La5Co2Te (I4/mcm)
functional: DFT (r2SCAN)
Bader volume averaged over La sites: 26.8 Å^3
Bader volume averaged over Co sites: 25.4 Å^3
Bader volume averaged over Te sites: 39.8 Å^3

LaCu2Al2 (I4/mmm)
functional: DFT (r2SCAN)
Bader volume averaged over La sites: 22.5 Å^3
Bader volume averaged over Cu sites: 21.5 Å^3
Bader volume averaged over Al sites: 14.7 Å^3

Ba3ZnSb2O9 (P-3m1)
functional: DFT (r2SCAN)
Bader volume averaged over Ba sites: 21.3 Å^3
Bader volume averaged over Zn sites: 8.7 Å^3
Bader volume averaged over Sb sites: 8.9 Å^3
Bader volume averaged over O sites: 12.8 Å^3

ordered Mg0.2Zn0.8Rh (P4/mmm)
functional: DFT (r2SCAN)
Bader volume averaged over Mg sites: 5.0 Å^3
Bader volume averaged over Rh sites: 17.7 Å^3
Bader volume averaged over Zn sites: 10.5 Å^3

YbGa (Pm-3m)
functional: DFT (r2SCAN)
Bader volume averaged over Yb sites: 17.4 Å^3
Bader volume averaged over Ga sites: 27.8 Å^3

LaNiRhSnP (P4/nmm)
functional: DFT (r2SCAN)
Bader volume averaged over La sites: 20.2 Å^3
Bader volume averaged over Ni sites: 15.2 Å^3
Bader volume averaged over Rh sites: 16.9 Å^3
Bader volume averaged over Sn sites: 21.1 Å^3
Bader volume averaged over P sites: 16.7 Å^3

Sc3NiIr2 (P-3m1)
functional: DFT (r2SCAN)
Bader volume averaged over Sc sites: 9.9 Å^3
Bader volume averaged over Ni sites: 17.4 Å^3
Bader volume averaged over Ir sites: 25.5 Å^3

Ba3ScTi2O8 (P-3m1)
functional: r2SCAN+U
Bader volume averaged over Ba sites: 23.8 Å^3
Bader volume averaged over Sc sites: 8.7 Å^3
Bader volume averaged over Ti sites: 8.5 Å^3
Bader volume averaged over O sites: 15.7 Å^3

alpha-ZnP2O6
functional: DFT (r2SCAN)
Bader volume averaged over Zn sites: 8.7 Å^3
Bader volume averaged over P sites: 2.8 Å^3
Bader volume averaged over O sites: 14.5 Å^3

Sc2CrGaC (P4/mmm)
functional: DFT (r2SCAN)
Bader volume averaged over Sc sites: 11.0 Å^3
Bader volume averaged over Cr sites: 14.8 Å^3
Bader volume averaged over Ga sites: 28.6 Å^3
Bader volume averaged over C sites: 14.6 Å^3

Hf4FePd (P4/mcc)
functional: DFT (r2SCAN)
Bader volume averaged over Hf sites: 17.9 Å^3
Bader volume averaged over Fe sites: 19.5 Å^3
Bader volume averaged over Pd sites: 22.4 Å^3

Cu3Ag (P4/mmm)
functional: DFT (r2SCAN)
Bader volume averaged over Cu sites: 11.9 Å^3
Bader volume averaged over Ag sites: 15.9 Å^3

Ba3Mg3Ag2 (Pnma)
functional: DFT (r2SCAN)
Bader volume averaged over Ba sites: 34.6 Å^3
Bader volume averaged over Mg sites: 24.8 Å^3
Bader volume averaged over Ag sites: 47.3 Å^3

V11W2 (R-3m)
functional: DFT (r2SCAN)
Bader volume averaged over V sites: 12.8 Å^3
Bader volume averaged over W sites: 20.1 Å^3

TaFeIr2 (P4/mmm)
functional: DFT (r2SCAN)
Bader volume averaged over Ta sites: 11.7 Å^3
Bader volume averaged over Fe sites: 10.4 Å^3
Bader volume averaged over Ir sites: 17.8 Å^3

C9H9BrO3 (P21)
functional: r2SCAN+rVV10
Bader volume averaged over C sites: 9.5 Å^3
Bader volume averaged over H sites: 6.0 Å^3
Bader volume averaged over O sites: 15.9 Å^3
Bader volume averaged over Br sites: 34.6 Å^3

CeBiNpN2 (I4mm)
functional: DFT (r2SCAN)
Bader volume averaged over Ce sites: 19.2 Å^3
Bader volume averaged over Bi sites: 41.5 Å^3
Bader volume averaged over Np sites: 19.7 Å^3
Bader volume averaged over N sites: 12.8 Å^3

Rb2TlMo3F12 (C2/m)
functional: r2SCAN+U
Bader volume averaged over Rb sites: 29.0 Å^3
Bader volume averaged over Tl sites: 28.9 Å^3
Bader volume averaged over Mo sites: 12.9 Å^3
Bader volume averaged over F sites: 16.0 Å^3

AgGaMo2O8 (P-3m1)
functional: DFT (r2SCAN)
Bader volume averaged over Ag sites: 18.4 Å^3
Bader volume averaged over Ga sites: 6.7 Å^3
Bader volume averaged over Mo sites: 11.0 Å^3
Bader volume averaged over O sites: 15.8 Å^3

TlBiI4 (C2/c)
functional: r2SCAN+rVV10
Bader volume averaged over Tl sites: 33.4 Å^3
Bader volume averaged over Bi sites: 24.6 Å^3
Bader volume averaged over I sites: 50.6 Å^3

LaV4Fe8 (I4/mmm)
functional: DFT (r2SCAN)
Bader volume averaged over La sites: 20.0 Å^3
Bader volume averaged over V sites: 11.7 Å^3
Bader volume averaged over Fe sites: 14.4 Å^3

HgZnF5 (C2/c)
functional: DFT (r2SCAN)
Bader volume averaged over Hg sites: 15.9 Å^3
Bader volume averaged over Zn sites: 7.9 Å^3
Bader volume averaged over F sites: 14.8 Å^3

CrNiPt (Imm2)
functional: DFT (r2SCAN)
Bader volume averaged over Cr sites: 9.9 Å^3
Bader volume averaged over Ni sites: 11.4 Å^3
Bader volume averaged over Pt sites: 17.7 Å^3

Rh6Ge2Si (P-62m)
functional: DFT (r2SCAN)
Bader volume averaged over Rh sites: 15.5 Å^3
Bader volume averaged over Ge sites: 12.2 Å^3
Bader volume averaged over Si sites: 9.0 Å^3